Formula; System; Method; Remark; lg(D / cm² s⁻¹) at 100 °C, Fermi level at E_C, with trapping at charge -1; lg(D / cm² s⁻¹) at 200 °C, Fermi level at E_C, with trapping at charge -1; lg(D / cm² s⁻¹) at 300 °C, Fermi level at E_C, with trapping at charge -1; lg(D / cm² s⁻¹) at 400 °C, Fermi level at E_C, with trapping at charge -1
interstitial H in amorphous InGaZnO4 of low density (5.24 g/cm³); 168-atom sample no. 5; HSE06 (relaxed in HSE06) + transition-state theory with r2SCAN prefactors; "a learned potential made the glass; the activation energy is too high, to judge by measurements"; -14.7; -12.0; -10.3; -9.1